Calculations on the reaction O-H* + AlCl3 → O-AlCl2* + HCl on methylated a-SiO$_{2}$ representing SiOCH, with surface densities of 2.8 nm⁻² for Si-CH$_{3}$ and 1.4 nm⁻² for OH (A = 1.45 nm², P = 10 Pa) with transition-state theory on HSE06-D3(BJ)//r2SCAN+rVV10 (remark: r2SCAN+rVV10 missed its lab check on sticking probabilities; a lower path may exist; one patch of a glass that a learned potential made; the slab may have a lower form) yield an activation energy for reaction out of the adsorbed state from the Arrhenius equation at 250 °C of 0.70 eV, a lg(k/s⁻¹) for the reaction starting from the adsorbed state, 250 °C of 6.1, a base-10 logarithm of the reverse rate coefficient in s⁻¹ at 250 °C of 11.5 and a log10 of the reactive sticking probability at 250 °C of 0.0.